* gas-phase reaction e + (COF)<sub>2</sub> → CFCFO + O⁺ + 2e, parent molecule: oxalyl fluoride: CCSD(T)//ωB97X-D3(BJ) (remark: a ground state's spin is unsure) thermochemical threshold energy at 0 K 21.15 eV
* GaAs, Te replacing As, charge state +1, free-carrier scattering neglected, defect concentration 1 × 10²⁰ cm⁻³: PBEsol (partly with r2SCAN force constants) + T-matrix and Boltzmann transport (remark: the same calculation in r2SCAN missed its lab check on dopants that give free carriers; the defect's scattering is probably a little low) reduction of the lattice thermal conductivity at 300 K 24 %, added thermal resistivity at 300 K 8.9 m K/kW
* N_i in an a-SiO<sub>2</sub> stack between TiN(001) electrodes with 1.7 O/nm² in excess, interface 1, 2.0 Å from the electrode's surface plane, 8.6×10¹³ /cm²: r²SCAN (remark: one site in one model) number of Bader electrons that the electrode gains from the defect -1.56, length of the N atom's shortest bond, to Si 1.67 Å, Bader charge of the N atom -1.66 e
* H-terminated Si<sub>0.5</sub>Ge<sub>0.5</sub>(001)-(2×1) apart from the reaction site, pseudomorphically strained to Si (−2.0%), reaction Cl* + H* → HCl(g) (recombinative desorption) at neighbouring atoms of two dimers in one row (Ge-Cl and Ge-H), surface supercell of 2.36 nm²: r2SCAN+rVV10 (remark: this method missed its lab check on barriers; a state with two lone dangling bonds may have a lower, spin-polarized form; no saddle was found; one random arrangement of the alloy) activation barrier 2.44 eV, overall barrier (largest rise from any state to a later one, desorption included) 2.44 eV
* carbon on the oxygen site near the interface of a-Al<sub>2</sub>O<sub>3</sub> on a-InGaZnO<sub>4</sub>, 1.2 Å into the a-InGaZnO<sub>4</sub> from interface 1: HSE (remark: one site in one model; one charge is only metastable; includes a wider rearrangement of the stack; its depth differs with its charge; this method missed its lab check) transition level above valence band of amorphous InGaZnO4 (0/-1) 4.31 eV, transition level above valence band of amorphous InGaZnO4 (0/-2) 4.02 eV
* (101)-oriented alpha-cristobalite SiO<sub>2</sub> with a silanol number of 4.9 OH/nm2 (all single silanols), reaction O-InMe2* + NH2 → O-InMe(CH2)* + NH3 (hydrogen abstraction by a radical; following O-H* + InMe3 → O-InMe2* + CH4; the grafted In is bonded to one O and one OH of the surface), simulation cell of area 1.63 nm²: HSE06-D3(BJ)//r2SCAN+rVV10 lowest unoccupied level of the slab (after the step, with any gaseous product gone, relative to vacuum) -2.55 eV
* RhSi [P2<sub>1</sub>3]: r²SCAN (remark: not checked against measurements) bulk ballistic conductance per area at 300 K (along [111]) 0.100 ×10¹⁵ S/m²
* substitutional O at a top-layer Al site of the Al-terminated Al<sub>3</sub>Ti(110) surface, oxygen relaxes away from the ideal site: RPBE on rescaled rev-vdW-DF2 geometries (remark: the same calculation in rev-vdW-DF2 missed its lab check on pure metals) substitution energy (O taken from gaseous H2O minus H2, Al returned to solid Al) -0.16 eV, segregation energy (from the like site 5.4 Å deep, negative if this site is favored) -2.05 eV
* tetragonal (P42/nmc) Hf0.5Zr0.5O2 with Ge on 6.25% of the cation sites and Ti on 6.25% of the cation sites, stress-free, one quasi-random Hf14Zr14Ge2Ti2O64 cell: r2SCAN+rVV10 mean Bader charge of Ge 2.50 e, mean Bader charge of Hf 2.74 e, mean Bader charge of Zr 2.70 e, mean Bader charge of Ti 2.36 e, mean Bader charge of O -1.34 e
* adsorbed MoCl<sub>4</sub> + adsorbed H → adsorbed MoCl<sub>3</sub> + adsorbed HCl on Si-terminated Mo<sub>3</sub>Si(110): r2SCAN+rVV10//rev-vdW-DF2 (remark: this method puts whole depositions too far uphill) reaction energy (each species adsorbed separately) 0.44 eV
* beta-Si<sub>3</sub>N<sub>4</sub>, Mn replacing Si, charge state -2, 5 unpaired electrons: r2SCAN + T-matrix (remark: not checked against measurements; the defect's scattering is probably a little low; a weak resonance can come from the cell's size; leaves out scattering by the defect's spin or reorientation; this method makes the pure crystal's conductivity far too high) resonant phonon-scattering frequency 4.8 THz
* Si, Mn at an interstitial site, charge +1, spin 2, about C3v symmetry, nucleus: Si with 4 Si at 2.34 to 2.41 Å and 1 Mn at 2.47 Å, 2.47 Å from the atom with the most spin, mean of 3 alike: r2SCAN on HSE06 geometries (remark: the isotropic part lacks core polarization) isotropic ²⁹Si hyperfine coupling a 3.04 MHz, axial ²⁹Si hyperfine coupling b (A∥ = a + 2b) 1.39 MHz
* Pca2₁ Hf<sub>0.5</sub>Zr<sub>0.5</sub>O<sub>2</sub> with 3.12% Be on cation sites, compensated by vacancies on 1.56% of O sites, (111)-oriented film, ε = -2% (biaxial), one Zr<sub>16</sub>Hf<sub>15</sub>BeO<sub>63</sub> special quasirandom structure, monodomain, x1 along the long cell axis, x3 along P referenced to fluorite: DFT-LDA (remark: not checked against measurements) elastic constant C44 89 GPa, elastic constant C55 95 GPa, elastic constant C66 128 GPa
* layered hexagonal (held flat) AlN with Lu on 8.33% of the cation sites, clamped to the wurtzite phase's (0001) plane at +2% biaxial strain, one quasi-random Al44Lu4N48 cell: HSE06 on r2SCAN+rVV10 geometries (remark: not checked against measurements) highest filled level relative to the wurtzite film's (aligned at the anions) 1.24 eV, lowest empty level relative to the wurtzite film's (aligned at the anions) 0.50 eV
* the reaction CH2C(CH2)C(CH2)CH2* → CH2C(CH)C(CH2)CH2* + H* on Ru/Si-terminated CsCl-type RuSi(110): harmonic transition-state theory on optB88-vdW//rev-vdW-DF2 (remark: the same calculation in rev-vdW-DF2 missed its lab check on barriers) log10 of the forward rate constant in s⁻¹ (200 °C) 2.7, log10 of the forward rate constant in s⁻¹ (300 °C) 4.4, log10 of the forward rate constant in s⁻¹ (400 °C) 5.6, log10 of the backward rate constant in s⁻¹ (300 °C, per site at unit coverages) 9.5
* gas-phase reaction Si(CH3)3(N(CH3)2) + Si(OH)2(OSiH3)2 → Si(CH3)3(OSi(OH)(OSiH3)2) + HN(CH3)2, second reactant: a molecular model of a geminal silanol; surface modeled: silica: transition-state theory with Eckart tunneling on r2SCAN-D4//ωB97X-D3(BJ) (remark: not checked against measurements) log10 of the rate constant in cm³ molecule⁻¹ s⁻¹ (100 °C, high-pressure limit) -21.2, log10 of the rate constant in cm³ molecule⁻¹ s⁻¹ (200 °C, high-pressure limit) -20.5, log10 of the rate constant in cm³ molecule⁻¹ s⁻¹ (300 °C, high-pressure limit) -20.1, log10 of the rate constant in cm³ molecule⁻¹ s⁻¹ (400 °C, high-pressure limit) -19.7